Simulation summary

PrAuO3 in R-3c; SOGGA (remark: doubtful: the cell isn't fully relaxed); net magnetic moment μ: 0.32 Bohr magnetons per atom
CaMnO2 in P4/mmm, No. 123, using the CaFeO2 cell parameters; optB88-vdW; net magnetic moment μ: 0.86 Bohr magnetons per atom
PrAgAl3 in I4mm, No. 107, (100) biaxial strain, ε∥ = +1.5%, ε⊥ = 0; r²SCAN; net magnetic moment μ: 0.48 Bohr magnetons per atom
CsGdS2 in P6_3/mmc, No. 194; DSH; net magnetic moment μ: 1.75 Bohr magnetons per atom
Co2CuAl4 in C2/m; rev-vdW-DF2; net magnetic moment μ: 0.17 Bohr magnetons per atom
CoB2PbO6 in R-3, No. 148; PBEsol (remark: doubtful: the run may have ended in a false, metastable or unconverged electronic or spin state); net magnetic moment μ: 0.31 Bohr magnetons per atom
InMnVF6 in P312; mBEEF; net magnetic moment μ: 0.78 Bohr magnetons per atom
LiLu2FeO6 in R-3, No. 148, spin spiral, turn angle 120°; HSE06; net magnetic moment μ: 0.00 Bohr magnetons per atom